Calculations on Br2ClIn2Na (I4/mmm) with PBEsol yield a hole mass (harmonic mean over directions) of 0.339 m_e.